crystal	space group	method	magnetic moment [μB/atom]
MnPo7O16	C2	DFT-r2SCAN	0.00
La12Ni5Bi	Immm	DFT-r2SCAN	0.00